{"formula": "ilmenite FeTiO3", "sg": "R-3", "xc": "r2SCAN", "K_0 [GPa]": 200, "experimental value": "bulk modulus = 177 GPa (ilmenite, isothermal, K' fixed at 4, high-pressure X-ray diffraction)"}
{"formula": "(BF3)(SOClF)(CF4)2", "sg": "P1", "xc": "r2SCAN+D4", "magnetic moment per atom [Bohr magnetons per atom]": 0.0}
{"formula": "NbCoSn", "sg": "F-43m", "case": "carriers: holes", "xc": "full matrix elements in PBEsol, on HSE06's bands", "hole mobility μ_h (full matrix elements) [cm² V⁻¹ s⁻¹]": 72}
{"formula": "orthorhombic CuPdO2", "sg": "#53", "case": "temperature: 300", "xc": "Boltzmann equation in PET-OMat, on a structure that the potential relaxed and DFT didn't", "average phonon linewidth as a percentage of frequency at 300 K from a BTE calculation with a machine learning potential (MLP) [%]": 0.87, "proportion of lattice thermal conductivity due to interband phonon tunnelling at 300 K (Boltzmann transport, machine-learned interatomic potential) [%]": 0.43, "MLIP-BTE ratio of four-phonon to total scattering for heat-conducting modes at T = 300 K [%]": 9.9, "phonon mean free path at 50% cumulative lattice thermal conductivity at 300 K (BTE, machine-learning potential) [nm]": 114.4}
{"formula": "orthorhombic Ge9Te", "sg": "#36", "xc": "rev-vdW-DF2", "magnetic moment per atom [Bohr magnetons per atom]": 0.0}
{"formula": "orthorhombic Ba2Ni3N2", "sg": "#64", "xc": "r2SCAN", "remark": "the magnetic order is undecided", "magnetic moment per atom [Bohr magnetons per atom]": 0.2}
{"formula": "trigonal LaSiO", "sg": "#164", "xc": "r2SCAN", "shear modulus μ [GPa]": 28, "Young's modulus [GPa]": 75}
{"formula": "monoclinic LiCuO2", "sg": "#12", "case": "temperature: 300", "xc": "r2SCAN+U", "maximum directional κ_L at 300 K from the r2SCAN+U phonon Boltzmann transport equation [W/m·K]": 33.04, "average lattice thermal conductivity of the isotopically pure crystal at 300 K (BTE, r2SCAN+U) [W/m·K]": 15.66, "relative weight of four-phonon processes in the scattering of heat-conducting phonons at 300 K (r2SCAN+U Boltzmann transport) [%]": 15.4, "r2SCAN+U BTE phonon MFP at 50% thermal conductivity accumulation at 300 K [nm]": 15.8, "lattice thermal conductivity along the a axis at 300 K from the Boltzmann transport equation with r2SCAN+U [W/m·K]": 6.15, "lattice thermal conductivity along the b axis at 300 K (BTE, r2SCAN+U) [W/m·K]": 33.04}
{"formula": "CuAl3Sb2Te2", "sg": "P-4m2", "xc": "r2SCAN", "ΔH_f [eV/atom]": -0.3}
{"formula": "wurtzite GaP (10-10) surface", "sg": "#186", "xc": "r2SCAN", "surface energy per unit area [J m⁻²]": 0.8, "experimental value": "GaP (zinc-blende, F-43m): surface energy = 1.9 J/m² ((110) face)"}
{"formula": "orthorhombic Ca3Ta2Nb4O12", "sg": "#26", "xc": "r2SCAN", "shear modulus μ [GPa]": 85, "Young's modulus [GPa]": 218}
{"formula": "orthorhombic Sc3B4O", "sg": "#44", "xc": "r2SCAN", "phonon-limited resistivity at 300 K along the most conductive direction (r2SCAN, with any spin-orbit correction) [μΩ cm]": 12.64}
{"formula": "monoclinic FeAl2Si2", "sg": "#12", "xc": "r2SCAN", "site magnetic moment (max.) [μB]": 0.93, "μ_0M_s [T]": 0.00, "absolute spin polarisation at the Fermi level [%]": 0.00, "lowest energy among non-FM spin configurations, referenced to FM [meV per magnetic atom]": -11}
{"formula": "ZrZnAs2", "sg": "P3m1", "case": "(10-10) surface", "xc": "r2SCAN", "surface energy per unit area [J m⁻²]": 0.8}
{"formula": "hexagonal Cu2GeSb", "sg": "#187", "xc": "linear response in r2SCAN", "electron-phonon coupling parameter λ_el-ph": 0.59}
{"formula": "HfZrAl6", "sg": "P4/mmm", "case": "(113) surface", "xc": "PBEsol", "surface energy per unit area [J m⁻²]": 1.8}
{"formula": "Zn2GeO4", "sg": "R-3", "case": "temperature: 300", "xc": "r2SCAN", "lattice thermal conductivity along [001] at 300 K obtained by solving the BTE with r2SCAN force constants [W/m·K]": 6.96}
{"formula": "rhombohedral NaAgIn2Se4", "sg": "#166", "xc": "HSE06", "calculated band gap [eV]": 0.8}
{"formula": "orthorhombic Mg2CdZn2Se5", "sg": "#44", "xc": "Boltzmann equation in r2SCAN+rVV10", "fractional contribution of intermode tunnelling to κ_ph at T = 300 K from the phonon Boltzmann equation in r2SCAN [%]": 2.17, "ratio of κ_L in the most conductive direction to that in the least conductive at 300 K (Boltzmann transport, r²SCAN)": 1.63, "minimum principal component of κ_ph(300 K) from the BTE at the r²SCAN level [W/m·K]": 4.89, "mean relative spectral width of the phonon modes at 300 K from Boltzmann transport theory at the r²SCAN level [%]": 1.15, "average lattice thermal conductivity at 300 K (r2SCAN+rVV10) [W/m·K]": 6.5}
{"formula": "cubic TiVRe2", "sg": "#225", "xc": "PBEsol", "density [g/cm³]": 13.90, "energy above the convex hull of competing phases [meV/atom]": 5, "N(E_F) [per eV per atom]": 0.52}
{"formula": "cubic Zn3CoS4", "sg": "#215", "case": "temperature: 300", "xc": "Boltzmann equation in r2SCAN", "mean relative spectral width of the phonon modes at 300 K from Boltzmann transport theory at the r²SCAN level [%]": 1.73, "fractional contribution of intermode tunnelling to κ_ph at T = 300 K from the phonon Boltzmann equation in r2SCAN [%]": 0.79}
{"formula": "orthorhombic LaSi3N5", "sg": "#19", "xc": "r2SCAN", "K_0 [GPa]": 178}
{"formula": "rhombohedral (NO)(PF6)", "sg": "#146", "xc": "r2SCAN+rVV10", "V/N [A^3/atom]": 11}
{"formula": "cubic perovskite KBiO3 (310) surface", "xc": "r2SCAN", "surface energy per unit area [J m⁻²]": 0.9}